Calculated properties

Within r2SCAN+rVV10, the ligand transfer F* + Ga(NMe2)3 → NMe2* + GaF(NMe2)2, which hands NMe2 to a top Mg atom (originally bonded to 5 F) on (110) facet of MgF$_{2}$ (A = 1.58 nm² per surface cell) is found to have a new N–Mg bond length in the product of 2.15 Å.